wurtzite ZnO, platinum at the zinc position (PtZn), charge state -1, 1 unpaired electron, off-center Pt, free-carrier scattering neglected, defect concentration 1×10²⁰ cm⁻³ by HSE06 (partly with r²SCAN force constants) + T-matrix and Boltzmann transport (remark: the same calculation in r2SCAN missed its lab check on dopants that give free carriers; the defect's scattering is probably a little low; leaves out scattering by the defect's spin or reorientation) → mean phonon-defect scattering rate from the force-constant change alone (1.5 THz) 19 ns⁻¹, mean phonon-defect scattering rate from the force-constant change alone (2 THz) 67 ns⁻¹, mean phonon-defect scattering rate from the force-constant change alone (3 THz) 76 ns⁻¹, mean phonon-defect scattering rate from the force-constant change alone (4 THz) 71 ns⁻¹
β-Si3N4, interstitial gold (Au_i), 1×10²⁰ cm⁻³ of defects in the +1 charge state, neglecting phonon-carrier scattering by HSE06 (partly with r²SCAN force constants) + T-matrix and Boltzmann transport (remark: the same calculation in r2SCAN missed its lab check on dopants that give free carriers; the defect's scattering is probably a little low; this method makes the pure crystal's conductivity far too high) → mean phonon-defect scattering rate from the force-constant change alone (2 THz) 0.57 ns⁻¹, mean phonon-defect scattering rate from the force-constant change alone (3 THz) 12 ns⁻¹, mean phonon-defect scattering rate from the force-constant change alone (4 THz) 7.6 ns⁻¹, mean phonon-defect scattering rate from the force-constant change alone (6 THz) 22 ns⁻¹, mean phonon-defect scattering rate from the force-constant change alone (8 THz) 18 ns⁻¹, mean phonon-defect scattering rate from the force-constant change alone (12 THz) 31 ns⁻¹
ZnInGaO4 (space group R3m), lead at the gallium position (PbGa), ordered approximant, net defect charge +1 e, 1×10²⁶ defects/m³, e-ph scattering omitted by PBEsol (partly with r²SCAN force constants) + T-matrix and Boltzmann transport (remark: the same calculation in r2SCAN missed its lab check on dopants that give free carriers; the defect's scattering is probably a little low; the real, disordered material conducts heat much less well) → mean phonon-defect scattering rate from the force-constant change alone (0.5 THz) 0.0080 ns⁻¹, mean phonon-defect scattering rate from the force-constant change alone (1 THz) 0.12 ns⁻¹, mean phonon-defect scattering rate from the force-constant change alone (1.5 THz) 0.70 ns⁻¹, mean phonon-defect scattering rate from the force-constant change alone (2 THz) 5.6 ns⁻¹, mean phonon-defect scattering rate from the force-constant change alone (3 THz) 27 ns⁻¹, mean phonon-defect scattering rate from the force-constant change alone (4 THz) 43 ns⁻¹
beta-Ga2O3, gadolinium at the gallium position (GdGa), Ga(oct) site, charge state 0, [defect] = 1 × 10²⁰ cm⁻³ by r²SCAN + T-matrix and Boltzmann transport (remark: this method missed its lab check) → mean phonon-defect scattering rate from the force-constant change alone (1.5 THz) 3.2 ns⁻¹, mean phonon-defect scattering rate from the force-constant change alone (2 THz) 24 ns⁻¹, mean phonon-defect scattering rate from the force-constant change alone (3 THz) 73 ns⁻¹, mean phonon-defect scattering rate from the force-constant change alone (4 THz) 72 ns⁻¹, mean phonon-defect scattering rate from the force-constant change alone (6 THz) 54 ns⁻¹
3C-SiC, interstitial chromium (Cr_i), 1 × 10^20 defects per cm^3, each with charge +1 and 5 unpaired electrons, no phonon scattering by free carriers by HSE06 (partly with r²SCAN force constants) + T-matrix and Boltzmann transport (remark: the same calculation in r2SCAN missed its lab check on dopants that give free carriers; the defect's scattering is probably a little low; leaves out scattering by the defect's spin or reorientation) → mean phonon-defect scattering rate from the force-constant change alone (2 THz) 0.099 ns⁻¹, mean phonon-defect scattering rate from the force-constant change alone (3 THz) 0.58 ns⁻¹, mean phonon-defect scattering rate from the force-constant change alone (4 THz) 2.1 ns⁻¹, mean phonon-defect scattering rate from the force-constant change alone (6 THz) 14 ns⁻¹, mean phonon-defect scattering rate from the force-constant change alone (8 THz) 74 ns⁻¹, mean phonon-defect scattering rate from the force-constant change alone (12 THz) 140 ns⁻¹